Task: estimate the r2SCAN+rVV10 result for rhombohedral Hg5 Se1 Te4 (R3m).
Answer: visible light transmission (VLT) at 10 nm film thickness 37 %, localized surface plasmon resonance quality factor −ε1/ε2 at 633 nm 0.00, reflectance at 633 nm 40 % and reflectance contrast between polarisations at 633 nm 1 points